According to r2SCAN+rVV10, the band of the antisymmetric deformation of CH3 bonded to N (mixed with the umbrella of CH3 bonded to N; the 3rd highest in wavenumber of 3 such; one mode per cell) at the reacting site after the step SiMe3(NMe2) → SiMe3* + NMe2* on Ru(0001), with a quarter layer of O in hcp hollows (2×2) (simulation cell of 1.0 nm²) (remark: not checked against measurements; the product may have lower forms) has an out-of-plane IR intensity per cell of 0.4 km/mol.
At the r2SCAN on HSE06 geometries level, the complex formed by F replacing O and a Zr monovacancy in zircon (ZrSiO4) (charge 0, spin 1/2, about C1 symmetry, nucleus: Si with 4 O at 1.60 to 1.69 Å, 1.69 Å from the atom with the most spin) (remark: this charge is never the stable one; the isotropic part lacks core polarization) shows a ²⁹Si isotropic hyperfine coupling constant of 34.5 MHz and an anisotropic ²⁹Si hyperfine constant b (A∥ = a + 2b) of -0.86 MHz.
At the GGA-PBEsol level, randomly placed F atoms on W sites in W (Im-3m) (3.0 per 100 lattice sites) (remark: many defects may have changed form on relaxing) shows a shortest F–F distance of 2.23 Å, a smallest separation between any fluorine atom and its nearest tungsten neighbour of 2.11 Å and a shortest W–W distance of 2.57 Å.
According to r2SCAN+rVV10, a loss peak (mostly the Ir-H stretch of IrH bonded to 9 Ir) in the infrared difference spectrum (after less before, reacting groups only, field normal to the surface, 20 cm-1 line width) of the step C5H5* + H* → CpH (earlier: CpH dissociates at a bond to H) on bare Ir(111) (1.0 nm² cell) (remark: such values missed their lab check in r2SCAN+rVV10; the product may have lower forms) has a harmonic vibrational wavenumber ν̃ of 2180 cm⁻¹.
According to rev-vdW-DF2 on r2SCAN+rVV10 geometries, one Cl2 molecule in low-k organosilicate glass (SiCOH) with a 1:1 CH3:Si ratio (Si22C22O33H66 supercell) (most favorable site in one cell, center to nearest glass atom 2.24 Å before insertion, shortest contact after insertion 2.68 Å for Cl–O) (remark: not checked against measurements; the glass is a bond-switching model; for the intact gas, which may also react with the glass) has a solution energy E_sol (gas-phase reference, negative = bound) of -0.32 eV.
According to a mean-field microkinetic model on rev-vdW-DF2 (worse than guessing on published processes), thermal ALD of Cu on Cu(111) from [Cu(Me-amd)]2, then CH3CH2OH (doses: 10 Pa for 2 s then 100 Pa for 10 s, with 5 s purges, Me-amd: N,N'-dimethylacetamidinate) (remark: this model missed its lab check; the precursor already loosens a ligand as it lands; the model has no sink for the precursor's carbon, so any that stays limits growth; unlimited, CVD-like growth from an endless supply of gas) has a net areal density of Cu atoms added per cycle at 300 °C of 24000 atoms/nm².
At the transition-state theory on rev-vdW-DF2//r2SCAN+rVV10 level, the reaction O-H* + O-ZnEt* → (O)2Zn* + C2H6 (later ligand exchange; following O-H* + ZnEt2 → O-ZnEt* + C2H6; the grafted Zn is bonded to one O and one OH of the surface) on hydroxylated bixbyite In2O3(111), with 3.4 bridging OH per nm² (1.78 nm² cell) (remark: r2SCAN+rVV10 missed its lab check on barriers; may be largely strain) shows a log k (base 10, s⁻¹), 100 °C of -6.8, a log k (base 10, s⁻¹), 200 °C of -2.8, a log k (base 10, s⁻¹), 300 °C of -0.1 and a log k (base 10, s⁻¹), 400 °C of 1.7.
According to RPBE, the complex formed by Cl replacing S and O replacing S in molybdenite (molybdenum disulphide) (#194) (2H structure with measured lattice constants, Cs-symmetric defect in charge state 0) has a ⟨d(O–Mo)⟩ over 3 Mo neighbors of the defect O of 2.063 Å.
According to r2SCAN meta-GGA, Bi on Al's site in NiAl (Pm-3m) has a Bader charge on Bi of -0.21 e, a Bi site moment, m(Bi) of 0 μ_B, a relaxation volume of 12.7 Å^3, a closest Bi-Ni contact of 2.60 Å and a closest Bi-Al contact of 2.95 Å.
According to HISS, the H interstitial in B3 aluminum arsenide (M_tot = 0 μ_B at q = +1, M_tot = 1 μ_B at q = 0) (remark: one charge is never the lowest (negative U); one vibration describes it poorly; from an extrapolated curve; such values missed their lab check) has a mean number of phonons emitted (Huang–Rhys factor) on relaxing in charge state 0 from the charge +1 geometry of 29.
At the HSE06 hybrid DFT level, the complex formed by B replacing Ga and Fe replacing Ga in wurtzite gallium nitride (#186) (charge +1, spin 3, about C1 symmetry, nucleus: Ga with 4 N at 1.95 to 1.96 Å, 3.23 Å from the atom with the most spin) (remark: a state with opposed spins is lower; not HSE06's ground state; the isotropic part lacks core polarization) shows an isotropic hf interaction constant a of ⁶⁹Ga of 5.59 MHz and an axial hyperfine coupling constant b of ⁶⁹Ga (with A∥ = a + 2b) of 0.84 MHz.
At the r2SCAN with HSE06 band edges level, Mn replacing Sr in Aurivillius-phase strontium bismuth tantalate (#36) (remark: less sure for a partly filled d or f shell; the host's gap is unsure; this method missed its lab check) shows a (3+/2+) charge transition level above the VBM of 0.78 eV, a (3+/2+) charge transition level below the CBM of 2.98 eV, a (2+/+) charge transition level above the VBM of 1.11 eV, a (2+/+) charge transition level below the CBM of 2.66 eV, a (+/0) charge transition level above the VBM of 1.87 eV and a donor ionization energy (+/0) of 1.90 eV.
At the GGA-PBEsol level, the band of the antisymmetric Si-Cl stretch of Cl bonded to Si (2 modes per cell) at the reacting site after the step SiHCl3(g) → SiCl3* + H* (at the two atoms of one dimer (bare Ge and bare Ge)) on clean Si(001)-(2×1) surface (simulation cell of 2.4 nm²) (remark: the product may have lower forms) shows an average length of the stretching bonds of 2.052 Å.
At the r2SCAN+rVV10 level, Co at the coincidence interface of Mo(110) with two sheets of graphene (substituting on the most compressed Mo site, one solute atom per 1.12 nm², matched at 16:22 surface cells, rotated by 6.2°, graphene strained by -0.1% and -2.6%) (remark: not checked against measurements; an idealized interface, with no sites tried inside the graphene) shows an energy of the segregated solute minus that of the solute on a substitutional site in bulk Mo of -0.49 eV.
At the HSE06-D3(BJ) on r2SCAN+rVV10 geometries level, a bilayer of GaSe-type GaInS2 (S-Ga-In-S from the bottom) on SnS2 midway between AbC AccA and AbC BaaB stacking (sites lettered from the bottom, anions in capitals, strained to a common lattice) (remark: not checked against measurements) shows an electrostatic potential step Δφ across the slab (vacuum above minus below) of -441.2 mV.
At the r2SCAN on HSE06 geometries level, the complex formed by Si replacing B and the H interstitial in zinc blende boron nitride (charge +1, spin 1/2, about C3v symmetry, nucleus: N with 3 B at 1.56 to 1.59 Å and 1 Si at 1.70 Å, 1.97 Å from the atom with the most spin, mean of 3 alike) (remark: this charge is never the stable one) shows a quadrupolar coupling constant C_Q for nitrogen-14 of -0.62 MHz and an integrated spin magnetization in the atom's Voronoi volume of 0.054 electrons.
At the HSE06 hybrid DFT level, the complex formed by F replacing O and the H interstitial in HfSiO4 (hafnium silicate) (#141) (-1 charge state, S = 1/2, symmetry close to C1) (remark: this charge is never the stable one) shows a sum of F atomic spin populations of 0.03 electrons, a sum of H atomic spin populations of 0.08 electrons, a sum of Hf atomic spin populations of 0.65 electrons, a sum of O atomic spin populations of 0.20 electrons and a sum of Si atomic spin populations of 0.04 electrons.
At the harmonic transition-state theory on RPBE//rev-vdW-DF2 level, the reaction Ti(CH3CH(CH3)O)4* → Ti(CH3CH(CH3)O)3(CH3C(CH3)O)* + H* on Si/Ti-terminated C54-TiSi2(131) (axes a < b < c) shows a log10 of the forward rate coefficient in s⁻¹ at 200 °C of -2.1, a log10 of the forward rate coefficient in s⁻¹ at 300 °C of 0.5, a log10 of the forward rate coefficient in s⁻¹ at 400 °C of 2.4, a log10 of the backward rate constant in site⁻¹ s⁻¹ at 300 °C and unit coverages of 8.4 and a log10 of the reactive sticking probability at 300 °C of -12.3.
According to r2SCAN meta-GGA, an O atom (bonded to 3 Ga; 2.89 Å from the defect) at an O vacancy holding one H (charge -1; as H on metal; the missing O was bonded to 3 Ga; nearest metals Ga at 1.9 Å, Ga at 2.1 Å, Ga at 2.4 Å, Ga at 2.7 Å and Ga at 3.4 Å) in amorphous In-Ga-O with In:Ga = 1:2 (remark: such values missed their lab check; a learned potential made the glass; it may ionize in a larger cell; metals trap two of the electrons, and in HSE06 such forms are almost never as stable as charge +1) has a nuclear quadrupole coupling constant C_Q of ¹⁷O of 5.56 MHz and an electric field gradient asymmetry parameter of 0.30.
At the HSE06//r2SCAN+rVV10 level, the removal of one surface atom as H2O(g) on TiO2-ended tetragonal SrTiO3(001) after HCl adsorption at 14.9 per nm² on the bare surface (cell area 1.21 nm²) (remark: not checked against measurements; a rebuilt layer, which a real surface needn't reach; an upper bound) shows a minimum removal energy over the sites sampled, any ligands coming from the surface of 0.61 eV.
At the LAK on r2SCAN geometries level, an O atom (bonded to 2 In and 1 Ga; 3.08 Å from the defect) at an O vacancy holding one H (charge +1; as H on metal; the missing O was bonded to 3 In; nearest metals In at 2.1 Å, In at 2.3 Å, In at 2.5 Å, In at 3.1 Å and In at 3.2 Å) in amorphous In-Ga-Zn oxide (In:Ga:Zn = 4:1:1) (remark: such values missed their lab check; a learned potential made the glass) shows a nuclear quadrupole coupling constant C_Q of ¹⁷O of 5.63 MHz.
According to ωB97X-D3(BJ), the gas-phase oxidative addition Ir(EtCp)(CO) + CH3OH → IrH(CH3O)(EtCp)(CO) has a charge on the iridium centre in the product by Hirshfeld partitioning of 0.20 e.
At the B3LYP-D4/C-PCM level, the first intermediate in the aqueous cleavage of the Si-N bond of Si(OH)3-NHSiH3 (a cluster model of silicon nitride) by HF2⁻ (1 further explicit water, etchant at 1 mol/L, associative path; at this point: adduct) shows a Si–N distance to the leaving group of 1.731 Å, a Si–F bond distance (new bond) of 1.753 Å and an angle of the new bond relative to the bond to the leaving group of 89 °.
At the PBEsol ΔSCF on HSE06+D3(BJ) geometries level, an S atom (bonded to 1 S at 2.02 Å and 3 Mo at 2.39 to 2.40 Å; bonded to the added S; 1.4 Å into the monolayer MoS2 from the interface) at S on O's site (charge +2; 0.6 Å into the amorphous Al2O3 from the interface) in a stack of a-Al2O3-coated MoS2 monolayer (remark: atoms' shifts narrowly missed their lab check; one small model of the interface; includes a wider rearrangement of the stack; atoms move off their sites) shows a sulfur 2p binding-energy shift relative to the mean line inside defect-free monolayer MoS2 of 2.19 eV, an initial-state part of the S 2p shift (relative to the mean line inside the monolayer MoS2 without the defect) of 2.18 eV and a final-state (screening) part of the S 2p shift (relative to the mean line inside the monolayer MoS2 without the defect) of 0.01 eV.
At the r2SCAN meta-GGA level, the complex formed by Ca replacing Hf and S replacing O in monoclinic hafnia (#14) (charge +4, at a 3-fold site of O, C1 symmetry, local vibrational mode: the 2nd highest of 3) (remark: its lab check passed, but had no case like this; the structure may be metastable in r2SCAN) shows an ω_harm of 876 cm⁻¹ and a harmonic vibrational wavenumber after ³²S → ³⁴S isotopic substitution at the S atom of the defect of 870 cm⁻¹.
According to r2SCAN meta-GGA, tetragonal Hf0.5Zr0.5O2 in P42/nmc with non-compensating O vacancies at 3.12% of the O sites (polar-phase (001) in-plane lattice, ε_∥ = -2%, this phase in its lowest-energy epitaxial orientation, single quasirandom Hf16Zr16O62 supercell) (remark: the same calculation in r2SCAN+rVV10 missed its lab check) has a one third of the trace of the static dielectric tensor at fixed strain of 73.1, a mechanically clamped static dielectric constant in the film's thickness direction, with the fourfold axis in that direction of 17.9, a smallest principal component of the clamped static dielectric tensor of 17.8, an intermediate principal low-frequency dielectric constant at constant strain, ionic plus electronic of 86.3 and a highest principal static relative permittivity at constant strain of 115.2.
According to HSE06 on r2SCAN geometries, an O atom (neighbours Zn at 1.89 Å (which has 2 O), Zn at 2.00 Å (4 O), Zn at 2.02 Å (4 O), Zn at 2.04 Å (4 O); 3.28 Å from the defect) at an O vacancy holding one H (charge 0; as H on metal; the missing O was bonded to 4 Zn; nearest metals Zn at 1.9 Å, Zn at 2.0 Å, Zn at 2.1 Å, Zn at 2.4 Å and Zn at 3.6 Å) in amorphous Ga-Zn-O with Ga:Zn = 1:5 (remark: not checked against measurements; a learned potential made the glass; this form is never the stable one in HSE06) has an isotropic ¹⁷O hyperfine constant a_iso of -39.5 MHz, a principal ¹⁷O hyperfine coupling constant of smallest magnitude of -30.6 MHz, a principal ¹⁷O hyperfine coupling constant of intermediate magnitude of -30.8 MHz and a largest-magnitude principal value of the ¹⁷O hyperfine tensor of -57.1 MHz.
According to r2SCAN meta-GGA, Sn replacing Nb in trigonal lithium niobate has a shortest Sn–O bond length, q = +2 of 1.99 Å, a Sn dopant offset from the lattice site at q = +2 of 0.24 Å, a shortest Sn–O bond length, q = +1 of 1.99 Å and a Sn dopant offset from the lattice site at q = +1 of 0.15 Å.
According to harmonic transition-state theory on optB88-vdW//rev-vdW-DF2, the elementary step PtCl2(CO)2* → PtCl(CO)2* + Cl* on the Pt-precovered (17.7 per nm²) Si-terminated PtSi(011) surface, axes b < a < c (A = 1.58 nm²) (remark: the same calculation in rev-vdW-DF2 missed its lab check on clean surfaces' barriers; the surface itself rearranges; an adsorbed state may be short-lived; may be too fast, as any rise to the separated fragments isn't counted) has a log10 of the forward rate coefficient in s⁻¹ at 200 °C of 10.0, a log10 of the forward rate coefficient in s⁻¹ at 300 °C of 10.4 and a log10 of the forward rate coefficient in s⁻¹ at 400 °C of 10.7.
According to GGA-PBEsol, vacancy-compensated Be-doped Pca2₁ HfO2, Be on 3.12% of cation sites and vacancies on 1.56% of O sites (polar-phase (001) in-plane lattice, ε_∥ = 0%, this phase in its lowest-energy epitaxial orientation, single quasirandom Hf31BeO63 supercell) (remark: not checked against measurements) has a shortest pseudocubic lattice parameter of 5.033 Å, a second-longest pseudocubic lattice parameter of 5.033 Å and a length of the longest pseudocubic cell edge of 5.229 Å.
According to ωB97M-V/SMD//B3LYP-D4 with no outer waters, the aqueous conversion of [V(C2O4)(H2O)4]⁺ (octahedral, triplet, ligand bound by 2 carboxyl O) to [V(C2O4)(H2O)5]⁺ (capped trigonal prismatic, triplet, ligand bound by 2 carboxyl O) (balanced by liquid water; ligand, in any protonation state: oxalate) (remark: not checked against measurements) has a standard Gibbs energy difference (products − reactants) at 25 °C of 15.7 kJ mol⁻¹.
At the LC-ωPBE-D3(BJ)/SMD//B3LYP-D4 level, the attack of HF2⁻, accompanied by NH4⁺, that cleaves the Si–Ge bond of SiH(GeH3)2-GeH3 (a molecular model of SiGe) in water (3 extra explicit H2O, [preassociated etchant] = 1 M, associative alternative to the lowest-energy path found) (remark: this method missed its lab check; ωB97M-V's barriers for Ge and SiGe are far above those from measured etch rates) shows a largest free energy barrier at 25 °C measured from the reactants or any preceding minimum of 115.2 kJ mol⁻¹.